Calculated properties

Q: What does r²SCAN+D3(BJ)-ATM give for Ba4Zn2SbAsBi2 (Cm)?
A: The formation enthalpy is -0.99 eV/atom.

Task: estimate the PBEsol result for CuCd2GaO4 (I-42m).
Answer: calculated energy band gap 0.00 eV

Task: estimate the HSE06 result for KClF6 (R-3) (+2.25% uniaxial strain along [11-20], other dimensions held).
Answer: calculated lowest direct bandgap 4.442 eV

Task: estimate the LDA result for ZrAgAu4 (F-43m) (on the lattice of ZrAgCu4).
Answer: DOS near EF (about ±0.2 eV) 0.362 states/eV per atom

Task: estimate the r²SCAN+rVV10 result for Sr4SeS3 (Cmmm) (remark: doubtful).
Answer: CBM effective mass 0.40 m₀

Task: estimate the PET-OMAD-S (machine-learned potential) result for hexagonal close-packed lead (started as hcp).
Answer: θD^el 88.06 K
In experiments on Pb (phase not stated), the Debye temperature is 105 K (low temperature limit).

Task: estimate the LDA (VWN) result for BaSnTe (P-6m2).
Answer: DOS near EF (about ±0.2 eV) 0.624 states/eV per atom, average band velocity magnitude at EF 5.051 10⁵ m/s, isotropically averaged Drude plasma energy 3.852 eV, ħω_p,ab 3.796 eV, Drude plasma energy ħω_p along the c axis 3.962 eV and ρ × λ (directional average) 20.13 10⁻¹⁶ Ω m²

Task: estimate the r²SCAN result for Cu2HgGeS2Te2 (C2) (+2% biaxial strain in the (010) plane, other dimensions held) (remark: without LO-TO splitting).
Answer: highest-frequency Γ mode without LO–TO splitting 309 cm⁻¹